First-principles data

| formula | system | theory | remark | result |
|---|---|---|---|---|
| C at the Σ7 (321)[-111] symmetric tilt grain boundary in fcc Rh | one solute atom per 0.81 nm² | DFT (r2SCAN) | this method missed its lab check | minimum segregation energy over all sites, relative to an interstitial site in bulk Rh (negative if bound) -0.45 eV |
| O at the coherent Rh(111)/Ru(0001) interface | substituting for Rh on the interface plane, one solute atom per 0.75 nm², matched at 1:1 surface cells, rotated by 0°, Ru strained by -0.6% and -0.6% | DFT (r2SCAN) | not checked against measurements; an idealized interface, with no sites tried inside the Ru; the solute relaxes over 1 Å off that site | segregation energy with respect to the interstitial solute in bulk Rh (negative if bound) -0.18 eV |